Computed values

compound  space group  theory  net magnetization [μB per atom]
Hf2VS3Te3  P3m1  rVV10+SOC  0.14